{"formula": "molybdenum monocarbide (MoC)", "sg": "P-6m2", "case": "vacancy-mediated palladium diffusion, occupying the Mo lattice site, associated with a missing Mo atom", "xc": "PBEsol on r2SCAN geometries", "remark": "not checked against measurements; activation energies built on it missed their lab check", "activation energy for migration within the (001) plane [eV]": 3.38, "upper bound on the barrier to 3D long-range migration, Em [eV]": 3.67, "highest saddle-point energy for solute jumps, relative to the most stable solute–vacancy pair [eV]": 3.08}